Si2GeSn (Fmm2), -0.5% uniaxial strain along [010] | DFT-r2SCAN | volume: 25.3 Å³ per atom
LiPGeO4 (I-4) | PET-MAD-S 1.6 (machine-learned potential) | volume: 13.5 Å³ per atom
germanium carbide (R-3m), +2.4% (0001) biaxial strain | MACE-MPA-0 (machine-learned potential) | volume: 13.4 Å³ per atom
NbMo (Pm-3m) | DFT-r2SCAN | volume: 16.7 Å³ per atom